DFT results

When MgGa6Al (P4/mmm, #123) is calculated with HSEsol, the lowest optical phonon frequency at Γ (imaginary shown as negative) is 38.84 1/cm.

We ran GGA-PBEsol on Hf2Si (P-62m, #189) and found that its density of electronic states g(E) within roughly 0.2 eV on either side of the Fermi level is 0.441 states/eV per atom, its Voigt–Reuss–Hill shear modulus is 87.68 GPa, its Hill Young's modulus E_H is 219.5 GPa, its relative total energy (I4/mcm phase taken as zero) is 75.00 meV per atom, its VRH Poisson's ratio is 0.252 and its aggregate compressional wave velocity V_P is 4.786 km/s.